TiN(100) surface with one Ti atom 4.2 Å below it replaced by H, H relaxed to one side of the vacancy, including the energy of vacancy formation / rev-vdW-DF2 (remark: run without spin, though it may be magnetic) / height of H above the clean surface's top atoms: -4.32 Å / displacement of H from the lattice site: 0.99 Å / distance from H to the nearest N: 1.04 Å / Bader charge of H: 0.48 e / largest displacement of a host atom: 0.09 Å